1. CeNb₂O₆ [No. 51]: r2SCAN+U calculated density 5.67 g/cm^3
2. Be3CoO4 [I-42m]: r2SCAN+U calculated density 3.90 g/cm^3, E_hull (compound itself excluded from the hull) 104 meV/atom